| Formula | Space group | Functional | Electron density of states mass [m_e] | Effective density of conduction states at 300 K [per cm³] | Distance to the next conduction band of its spin [eV] | Distance to the conduction bottom of the other spin [eV] | Hole mass [m_e] | Hole density of states mass [m_e] |
|---|---|---|---|---|---|---|---|---|
| BaEuInNbO6 | F-43m | DFT (r2SCAN) | 8.4 | 6.1e+20 | 0.00 | 0.02 | 28 | 27 |